Calculated properties

formula  case  functional  quadrupole coupling eQVzz/h of ¹⁷O [MHz]  net spin on the atom (in its Voronoi cell) [electrons]
monoclinic ZrO2  complex of a Ti dopant on a Zr site and a La dopant on a Zr site, charge -2, spin 1/2, about C1 symmetry, nucleus: O with 1 Ti at 2.02 Å and 2 Zr at 2.02 to 2.14 Å, 2.02 Å from the atom with the most spin  r2SCAN on HSE06 geometries  -0.49  0.007